{"formula": "MgZr8Pb3C6", "sg": "P63/mcm", "case": "(11-22) surface", "xc": "r2SCAN", "specific surface energy [J m-2]": 1.78}
{"formula": "Co₅Ni", "sg": "P-62m, no. 189", "case": "(11-21) surface plane", "xc": "r2SCAN", "specific surface energy [J m-2]": 2.53}
{"formula": "PbSnS3", "sg": "Pnma", "case": "(001) surface", "xc": "r2SCAN+rVV10", "specific surface energy [J m-2]": 0.31}
{"formula": "ScNiAs", "sg": "F-43m", "case": "(210) surface, no spin", "xc": "r2SCAN", "specific surface energy [J m-2]": 1.75}
{"formula": "TlCuF₆", "sg": "Fm-3m, no. 225", "case": "(210) surface plane", "xc": "r2SCAN", "remark": "may be polar", "specific surface energy [J m-2]": 0.61}
{"formula": "B5O3N3", "sg": "Ama2", "case": "(211) surface", "xc": "r2SCAN", "specific surface energy [J m-2]": 1.78}
{"formula": "Os₂TaAl", "sg": "P-3m1, no. 164", "case": "(11-22) surface plane", "xc": "r2SCAN", "specific surface energy [J m-2]": 3.31}
{"formula": "Au", "sg": "Fm-3m", "case": "(111) surface", "xc": "r2SCAN", "specific surface energy [J m-2]": 0.87, "lab value": "Au (Fm-3m): mean surface energy 1.35 J/m² (solid-vapor)"}
{"formula": "Ba₇Tc₈O₂₄", "sg": "Pm-3m, no. 221", "case": "(111) surface plane", "xc": "r2SCAN", "specific surface energy [J m-2]": 1.37}
{"formula": "HgSiS2F6", "sg": "P-1", "case": "(11-1) surface", "xc": "r2SCAN", "remark": "perhaps lowered by a distortion", "specific surface energy [J m-2]": 0.21}
{"formula": "Zr3Co", "sg": "Cmcm", "case": "(021) surface, no spin", "xc": "PBEsol", "specific surface energy [J m-2]": 1.96}
{"formula": "TiPd₂Zn", "sg": "Fm-3m, no. 225", "case": "(211) surface plane", "xc": "PBEsol", "specific surface energy [J m-2]": 1.85}
{"formula": "iron monosilicide", "sg": "P2₁/c, no. 14", "case": "(100) surface plane", "xc": "r2SCAN", "specific surface energy [J m-2]": 1.96}
{"formula": "LiMgHf₂Ir₂AlSn", "sg": "R3m, no. 160", "case": "(0001) surface plane", "xc": "r2SCAN", "remark": "may be polar", "specific surface energy [J m-2]": 1.70}
{"formula": "SrErCuFeO₅", "sg": "P4mm, no. 99", "case": "(102) surface plane", "xc": "r2SCAN+U", "specific surface energy [J m-2]": 1.10}
{"formula": "MnCoAl", "sg": "Cmcm", "case": "(021) surface", "xc": "r2SCAN", "specific surface energy [J m-2]": 2.10}